Calculated properties

We ran r2SCAN-D4//ωB97X-D3(BJ) on the gas-phase dissociative ionization e⁻ + PCl2(OiPr) → PCl(OiPr)⁺ + Cl + 2 e⁻ (remark: not checked against measurements) and found that its thermodynamic threshold energy at 0 K is 10.82 eV.
We ran ωB97X-D3(BJ) on the gas-phase reaction Si(CH3)3(OCH3) + cyclo[NHSiH2NHSiH2] → Si(CH3)3(cyclo[NSiH2NHSiH2]) + CH3OH (second reactant: a molecular model of a silazane ring of two Si; surface modeled: silicon nitride) (remark: a structure keeps a stray imaginary mode) and found that its length of the reacting H–N bond in the second reactant is 1.00 Å and its H–N Mayer bond order in the second reactant (reacting bond) is 0.96.
When the inclusion of four hexagonally stacked layers on (111) in Ru [Fm-3m] (both faces together) is calculated with r²SCAN (remark: rough), the expansion normal to the fault plane is -0.17 Å.
We ran r2SCAN+rVV10 on polar orthorhombic (Pca21) Hf0.5Zr0.5O2 with Ba on 3.12% of the cation sites and compensating vacancies on 1.56% of the O sites ((001) film at 0% biaxial strain, one quasi-random Zr16Hf15BaO63 cell) and found that its mean Born charge of barium is 2.86 e, its mean Born charge of hafnium is 5.24 e, its mean Born charge of zirconium is 5.30 e and its mean Born charge of oxygen is -2.64 e.
We ran r2SCAN+rVV10 on MoO2Cl2 adsorbed on a full inhibitor layer of (dimethylamino)trimethylsilane (bound by SiMe3(NMe2) + H* → SiC3H9* + C2H7N; 3.4 per nm²) on Si(100)-(2×1) with one Si–OH and one Si–H per dimer and all Si–OH sites along the same edge of the row (lateral cell area: 1.18 nm²) (remark: not checked against measurements) and found that its adsorption energy for molecular (undissociated) adsorption, negative if favourable is -0.33 eV.
We ran r2SCAN-D4//PBE0-D3(BJ) on the gas-phase reaction WOF4 → WOF3 + F and found that its ΔH_diss(298 K) of the bond is 553.6 kJ/mol.
We ran r2SCAN+rVV10 on an antiparallel bilayer of HfS2 on H-MoTe2 in AbA CbA stacking (stacking listed bottom to top, anions in uppercase, layers strained to a common in-plane lattice constant) (remark: not checked against measurements; rough, as the gap is nearly or fully closed) and found that its energy relative to AbA BaC stacking is -8.35 meV per unit cell, its van der Waals gap (distance between facing atomic planes) is 3.284 Å, its Δφ (electrostatic potential in vacuum, above minus below) is -162.0 mV, its interlayer shear mode frequency in the rigid-layer approximation is 14.6 cm-1, its interlayer breathing frequency ωLB in the rigid-layer model is 27.2 cm-1 and its net electron gain of the top layer from the bottom layer is 4.56 ×10¹² cm⁻².
When an O atom (bonded to 2 In and 2 Zn; 3.47 Å from the defect) at interstitial H (charge -1; as H on metal; nearest metals In at 1.9 Å, In at 1.9 Å, In at 3.1 Å, Zn at 3.1 Å and Zn at 3.2 Å) in a-InZnO (In:Zn = 1:2) is calculated with LAK on r2SCAN geometries (remark: such values missed their lab check; a learned potential made the glass; usually not the lowest form at this charge), the ¹⁷O quadrupolar coupling constant C_Q is -0.87 MHz.
We ran LAK on r2SCAN geometries on an O atom (bonded to 1 In, 1 Ga and 1 Zn; to 1 In, 1 Ga and 2 Zn without the defect; 3.46 Å from the defect) at interstitial H (charge -1; as a hydroxyl; nearest metals Zn at 2.4 Å, Zn at 2.5 Å, Zn at 2.7 Å, In at 3.2 Å and Ga at 3.3 Å) in a-InGaZnO4 (low density, 5.53 g/cc) (remark: such values missed their lab check; a learned potential made the glass; it may ionize in a larger cell; metals trap two of the electrons, and in HSE06 such forms are almost never as stable as charge +1; includes a lasting rearrangement of the glass) and found that its ¹⁷O quadrupolar coupling constant C_Q is -4.91 MHz.
When the gas-phase reaction MoH2Cp2 → MoH2Cp + Cp is calculated with a collision-limit estimate on CCSD(T)//PBE0-D3(BJ) with Lindemann falloff (remark: not checked against measurements; a ground state's spin is unsure; the products need a change of spin), the log₁₀ kub (s⁻¹), upper bound at T = 300 °C and p(N2) = 100 Pa is -24.5.
We ran r²SCAN on interstitial H (H(i)) diffusion in ferroelectric orthorhombic hafnium oxide (path: the lowest for long-range travel along one line, charge +1) (remark: a rival form or path lies close; not checked against measurements) and found that its diffusion barrier at -1.5% volume change under isotropic (hydrostatic) strain is 0.834 eV, its diffusion barrier at +1.5% volume change under isotropic (hydrostatic) strain is 0.818 eV, its migration energy at -2% biaxial strain in the (001) plane is 0.897 eV, its migration energy at +2% biaxial strain in the (001) plane is 0.729 eV, its migration energy at -1% strain under uniaxial stress along [100] is 0.840 eV and its migration energy at +1% strain under uniaxial stress along [100] is 0.810 eV.
We ran PBEsol (partly with r2SCAN force constants) + T-matrix and Boltzmann transport on a B substitutional on Ga in monoclinic gallium oxide (neutral, B off-center at the tetrahedral Ga site, defect concentration 1 × 10²⁰ cm⁻³) (remark: the same calculation in r2SCAN missed its lab check) and found that its average inverse phonon lifetime due to defects at 1.5 THz is 2.1 ns⁻¹, its average inverse phonon lifetime due to defects at 2 THz is 7.2 ns⁻¹, its average inverse phonon lifetime due to defects at 3 THz is 30 ns⁻¹, its average inverse phonon lifetime due to defects at 4 THz is 59 ns⁻¹ and its average inverse phonon lifetime due to defects at 6 THz is 100 ns⁻¹.